Computed values

When interstitial H at the coincidence interface of tetragonal MoSi2(110) with β-Si3N4(0001) (most stable site, one solute atom per 0.53 nm², matched at 3:1 surface cells, rotated by 29.9°, Si3N4 strained by 3.1% and 2.8%) is calculated with DFT (r2SCAN) (remark: an idealized interface, with no sites tried inside the Si3N4), the shortest H-Si distance from the solute is 1.71 Å, the shortest H-Mo distance from the solute is 1.72 Å, the shortest H-N distance from the solute is 2.33 Å, the Q_Bader(H solute) is -0.50 e and the volume of the Voronoi polyhedron around the H solute is 10.2 Å^3.